Simulation summary

Formula & Symmetry & Functional & Remark & Mixing enthalpy with respect to Cm Sc3InGa2N6 and Cm Y3InGa2N6 [meV/atom] \\
\hline
YSc2InGa2N6 & Cm & PET-OMat-S (machine-learned potential) & doubtful: the cell and its end members may not have kept one structure & 23.24 \\